| crystal | symmetry | functional | remark | result |
|---|---|---|---|---|
| Cl7FeS | P21/c | HSE06 hybrid DFT | - | computed minimum direct band gap 3.64 eV |
| Mn11O21Ta4 | P-3c1 | HSE06 hybrid DFT | - | computed minimum direct band gap 4.02 eV; computed band gap in the presence of spin-orbit coupling 3.76 eV |
| C8H12CoN2O4S | Pmc21 | HSE06 hybrid DFT | - | computed minimum direct band gap 4.70 eV |
| Ba2LaLiTe4 | P2/m | HSE06 hybrid DFT | - | computed minimum direct band gap 1.55 eV; computed band gap in the presence of spin-orbit coupling 1.30 eV; computed Eg^dir (with SOC) 1.30 eV |
| C15H16O4S | P-1 | r2SCAN+rVV10 | - | computed minimum direct band gap 3.25 eV |
| PaPo3Rb2 | C2/m | r2SCAN+rVV10 | - | computed minimum direct band gap 0.96 eV; computed band gap in the presence of spin-orbit coupling 0.72 eV |
| Mn2O8P2Zn | C2/c | HSE06 hybrid DFT | - | computed minimum direct band gap 4.27 eV |
| O8PrRbW2 | C2/c | HSE06 hybrid DFT | 4f levels left out | computed minimum direct band gap 5.33 eV; computed band gap in the presence of spin-orbit coupling 5.27 eV; computed Eg^dir (with SOC) 5.28 eV |
| Ag5Cl2F3 | C2/m | r2SCAN meta-GGA | - | computed minimum direct band gap 0.82 eV |
| K2CeO3 | C2/m | r2SCAN meta-GGA | - | computed minimum direct band gap 2.63 eV |
| C14H12O3 | P-1 | HSE06 hybrid DFT | - | computed minimum direct band gap 4.04 eV; computed band gap in the presence of spin-orbit coupling 4.04 eV |
| InMnO6Pa | P312 | r2SCAN+U | - | computed minimum direct band gap 2.48 eV; computed band gap in the presence of spin-orbit coupling 2.23 eV |